With ωB97X-D3(BJ), we obtain for gaseous InClI2⁻ (doublet, anion of: chlorodiiodoindium) a Hirshfeld charge on In of 0.17 e, a Hirshfeld charge on Cl of -0.41 e, a Hirshfeld net atomic charge on each iodine of -0.38 e, a Hirshfeld spin population ρ$_{spin}$(In) of 0.61, a Hirshfeld spin population ρ$_{spin}$(Cl) of 0.09 and a Hirshfeld spin on each I of 0.15. With ωB97X-D3(BJ), we obtain for gaseous In(CH2SiMe3)Cl2 (name: dichloro(trimethylsilylmethyl)indium) a Hirshfeld charge on In of 0.59 e, a Hirshfeld charge on the trimethylsilylmethyl ligand of -0.03 e and a Hirshfeld net atomic charge on each chlorine of -0.28 e. Calculations on gaseous InF2(NH2)⁻ (doublet, anion of: amidodifluoroindium) with ωB97X-D3(BJ) yield a Hirshfeld charge on In of 0.30 e, a Hirshfeld net atomic charge on each fluorine of -0.47 e, a Hirshfeld charge of the amido ligand of -0.36 e, a Hirshfeld spin population ρ$_{spin}$(In) of 0.76, a Hirshfeld spin on each F of 0.06 and an amido ligand spin population (Hirshfeld) of 0.12. With ωB97X-D3(BJ), we obtain for gaseous InH2(NMe3) (name: dihydrido(trimethylamine)indium) a Hirshfeld charge on In of 0.12 e, a Hirshfeld charge on each terminal H atom bonded to the central In of -0.18 e, a Hirshfeld charge on the trimethylamine ligand of 0.23 e, a Hirshfeld spin population ρ$_{spin}$(In) of 0.76, a Hirshfeld spin density on each terminal H of the central In atom of 0.09 and a Hirshfeld spin population on the trimethylamine ligand of 0.07. With ωB97X-D3(BJ), we obtain for gaseous InMe2(OH)⁺ (doublet, cation of: hydroxodimethylindium) a Hirshfeld charge on In of 0.89 e, a least positive Hirshfeld charge on one methyl ligand of 0.06 e, a max. Hirshfeld charge on one Me ligand of 0.24 e, a Hirshfeld charge of the hydroxo ligand of -0.18 e, a Hirshfeld spin population ρ$_{spin}$(In) of 0.14 and a minimum stockholder (Hirshfeld) spin population summed over the atoms of one methyl ligand of 0.09. With ωB97X-D3(BJ), we obtain for gaseous In(tBu)3 (name: tris(tert-butyl)indium) a Hirshfeld charge on In of 0.52 e and a Hirshfeld charge on each tert-butyl ligand of -0.17 e. Calculations on gaseous InMeI (name: iodo(methyl)indium) with ωB97X-D3(BJ) yield a Hirshfeld charge on In of 0.38 e, a methyl ligand Hirshfeld charge q(Me) of -0.13 e, a Hirshfeld charge on I of -0.25 e, a Hirshfeld spin population ρ$_{spin}$(In) of 0.63, a Hirshfeld spin population ρ$_{s}$(CH₃) of 0.23 and a Hirshfeld spin population ρ$_{spin}$(I) of 0.14. Calculations on gaseous InMe(acac)⁻ (singlet, anion of: (acetylacetonato)(methyl)indium) with ωB97X-D3(BJ) yield a Hirshfeld charge on In of -0.01 e, a methyl ligand Hirshfeld charge q(Me) of -0.40 e and a Hirshfeld charge of the acetylacetonate ligand of -0.60 e. Calculations on gaseous InCl2(NH3)⁻ (singlet, anion of: amminedichloroindium) with ωB97X-D3(BJ) yield a Hirshfeld charge on In of 0.02 e, a Hirshfeld net atomic charge on each chlorine of -0.52 e and a Hirshfeld charge of the ammine ligand of 0.02 e. With ωB97X-D3(BJ), we obtain for gaseous InH3(NHMe2) (name: (dimethylamine)trihydridoindium) a Hirshfeld charge on In of 0.27 e, a Hirshfeld charge on each terminal H atom bonded to the central In of -0.18 e and a Hirshfeld charge on the dimethylamine ligand of 0.26 e. With ωB97X-D3(BJ), we obtain for gaseous InH3(PH3)⁻ (doublet, in loosely held pieces, anion of: trihydrido(phosphine)indium) a Hirshfeld charge on In of -0.25 e and a Hirshfeld spin population ρ$_{spin}$(In) of 0.83. Calculations on gaseous InMe(nBu)⁺ (singlet, cation of: butyl(methyl)indium) with ωB97X-D3(BJ) yield a Hirshfeld charge on In of 0.82 e, a methyl ligand Hirshfeld charge q(Me) of -0.01 e and a Hirshfeld charge on the butyl ligand of 0.18 e.